crystal & case & theory & remark & core-level O 1s binding-energy shift (relative to its element's mean in the defect-free film) [eV] \\
\hline
a-InGaZnO$_4$ (cooling rate 270 K/ps) & O atom (neighbours Ga at 1.87 Å (which has 3 O), Zn at 2.04 Å (4 O), In at 2.18 Å (5 O), In at 2.29 Å (6 O); 3.25 Å from the defect) at an O vacancy (charge 0; the missing O was bonded to 1 In and 2 Ga; nearest metals Ga at 1.7 Å, In at 2.0 Å, Ga at 2.1 Å, Ga at 3.0 Å and Zn at 3.3 Å) & LAK ΔSCF on r2SCAN geometries & not checked against measurements; a learned potential made the glass & -0.53 \\